GGA-PBEsol run on diffusion of oxygen along the Σ5 (210)[001] symmetrical tilt grain boundary in body-centered cubic molybdenum (remark: the same calculation in r2SCAN missed its lab check) finished: E_seg relative to the most stable bulk Mo site (negative = bound) = -2.63 eV